Calculations on MgLuYAl in #216 with DFT (r2SCAN) yield a bulk modulus of 60 GPa.